First-principles data

Task: estimate the DFT (r2SCAN) result for MgNb2Ir2 (P4/mbm).
Answer: electronic density of states near the Fermi level (within about 0.4 eV) 0.591 states/eV per atom

Task: estimate the DFT (r2SCAN) result for LaFeRuGe2 (I-4m2).
Answer: electronic density of states near the Fermi level (within about 0.4 eV) 0.703 states/eV per atom